Task: estimate the transition-state theory on r2SCAN+rVV10 result for the reaction [C6H4N3]* + MoCl5 → Cl* + [C6H4N3]MoCl4 at a full inhibitor layer of benzotriazole (bound by benzotriazole + OH* → C6H4N3* + H2O; 2.1 per nm²) on a-SiO2 with an OH site density of 4.1 sites/nm² (surface cell area 1.45 nm², p = 10 Pa) (remark: not checked against measurements; from a constrained structure, not a true saddle; one patch of a glass that a learned potential made; the slab has a lower form; with estimated vibrations).
Answer: log10 of the net rate per site in s⁻¹ at 250 °C, ignoring competing reactions -10.9, log10 of the net rate per site in s⁻¹ at 400 °C, ignoring competing reactions -8.7 and log10 of the net rate per site in s⁻¹ at 550 °C, ignoring competing reactions -7.2

Q: What does transition-state theory on rev-vdW-DF2//r2SCAN+rVV10 give for the reaction APTES → SiC9H23NO3* (in which the surface's N-Si bond parts; APTES = (3-aminopropyl)triethoxysilane) on amorphous Si3N4 with 4.3 NH2 and 4.3 NH per nm² (1.16 nm² cell, gas at 10 Pa) (remark: this method missed its lab check on sticking probabilities; crowded by its periodic images; its edge-sharing tetrahedra may be unusually reactive; one patch of a glass that a learned potential made; other bonds change too; the product can fall back, so it assumes a further step that takes 1 s; the slab has a lower form; with estimated vibrations)?
A: The log10 of the net rate per site in s⁻¹ at 150 °C, ignoring competing reactions is -6.1, the log10 of the net rate per site in s⁻¹ at 250 °C, ignoring competing reactions is -5.4, the log10 of the net rate per site in s⁻¹ at 350 °C, ignoring competing reactions is -4.9 and the log10 of the net rate per site in s⁻¹ at 450 °C, ignoring competing reactions is -5.8.

Task: estimate the transition-state theory on rev-vdW-DF2//r2SCAN+rVV10 result for the reaction SiMe3(NHSiMe3) → SiMe3* + NHSiMe3* (SiMe3(NHSiMe3) = hexamethyldisilazane) on clean ruthenium (0001) surface (surface cell area 1.01 nm², p = 10 Pa) (remark: this method missed its lab check on sticking probabilities; crowded by its periodic images; from a constrained structure, not a true saddle; the product can fall back, so it assumes a further step that takes 1 s; with estimated vibrations).
Answer: log10 of the net rate per site in s⁻¹ at 150 °C, ignoring competing reactions 2.8, log10 of the net rate per site in s⁻¹ at 250 °C, ignoring competing reactions 0.9, log10 of the net rate per site in s⁻¹ at 350 °C, ignoring competing reactions -1.6 and log10 of the net rate per site in s⁻¹ at 450 °C, ignoring competing reactions -3.4

Q: What does transition-state theory on r2SCAN+rVV10 give for the reaction [C6H6N]* + Mo(MeCp)(CO)2(NO) → [C6H6N]Mo(MeCp)(CO)(NO)* + CO (Mo(MeCp)(CO)2(NO) = dicarbonyl(methylcyclopentadienyl)(nitrosyl)molybdenum) at a full inhibitor layer of aniline (bound by aniline + OH* → C6H6N* + H2O; 4.5 per nm²) on a-Al2O3 with an OH site density of 7.2 sites/nm² (surface cell area 1.11 nm², p = 10 Pa) (remark: not checked against measurements; from a constrained structure, not a true saddle; one patch of a glass that a learned potential made; the final products' energy is unknown; the slab has a lower form; with estimated vibrations)?
A: The log10 of the net rate per site in s⁻¹ at 150 °C, ignoring competing reactions is -53.3, the log10 of the net rate per site in s⁻¹ at 250 °C, ignoring competing reactions is -43.7 and the log10 of the net rate per site in s⁻¹ at 350 °C, ignoring competing reactions is -37.1.

Q: What does transition-state theory on r2SCAN+rVV10 give for the reaction HfCl4 → HfCl3* + Cl* at a full inhibitor layer of butanal (bound by butanal → C4H7O* + ½ H2; 4.0 per nm²), less one molecule per cell, on clean tungsten (110) surface (surface cell area 1.48 nm², p = 10 Pa) (remark: not checked against measurements; the product can fall back, so it assumes a further step that takes 1 s; with estimated vibrations)?
A: The log10 of the net rate per site in s⁻¹ at 150 °C, ignoring competing reactions is 3.6, the log10 of the net rate per site in s⁻¹ at 250 °C, ignoring competing reactions is 3.1 and the log10 of the net rate per site in s⁻¹ at 350 °C, ignoring competing reactions is 2.7.

Q: What does transition-state theory on rev-vdW-DF2//r2SCAN+rVV10 give for the reaction Ge-H* + Ge2H6 → Ge-GeH3* + GeH4 on H-covered Si0.5Ge0.5(100)-(2×1) in which both atoms of every dimer carry one H each (surface cell area 1.22 nm², p = 10 Pa) (remark: this method missed its lab check on sticking probabilities; one random arrangement of the alloy; with estimated vibrations)?
A: The log10 of the net rate per site in s⁻¹ at 150 °C, ignoring competing reactions is -19.2, the log10 of the net rate per site in s⁻¹ at 250 °C, ignoring competing reactions is -15.4, the log10 of the net rate per site in s⁻¹ at 350 °C, ignoring competing reactions is -12.8 and the log10 of the net rate per site in s⁻¹ at 450 °C, ignoring competing reactions is -10.9.

Q: What does transition-state theory on rev-vdW-DF2//r2SCAN+rVV10 give for the reaction EtSH → C2H5S* + H* (EtSH = ethanethiol) on clean molybdenum (110) surface (surface cell area 1.12 nm², p = 10 Pa) (remark: this method missed its lab check on sticking probabilities; an upper limit; no saddle was found)?
A: The log10 of the net rate per site in s⁻¹ at 150 °C, ignoring competing reactions is 4.5, the log10 of the net rate per site in s⁻¹ at 250 °C, ignoring competing reactions is 4.5, the log10 of the net rate per site in s⁻¹ at 350 °C, ignoring competing reactions is 4.4 and the log10 of the net rate per site in s⁻¹ at 450 °C, ignoring competing reactions is 4.4.

Task: estimate the transition-state theory on HSE06-D3(BJ)//r2SCAN+rVV10 result for the reaction O-[C6H11]* + MoCl5 → O-MoCl4* + [C6H11]Cl at a full inhibitor layer of 3-hexyne (bound by hexyne + H* → C6H11*; 2.5 per nm²), less one molecule per cell, on a-HfO2 with an OH site density of 6.7 sites/nm² (surface cell area 1.19 nm², p = 10 Pa) (remark: not checked against measurements; one patch of a glass that a learned potential made; with estimated vibrations).
Answer: log10 of the net rate per site in s⁻¹ at 250 °C, ignoring competing reactions -11.7, log10 of the net rate per site in s⁻¹ at 400 °C, ignoring competing reactions -6.3 and log10 of the net rate per site in s⁻¹ at 550 °C, ignoring competing reactions -4.5